CsGaS2-mC16 in C2/c by r2SCAN → mean distance between the sulfur site and the 2 closest atoms 2.288 angstrom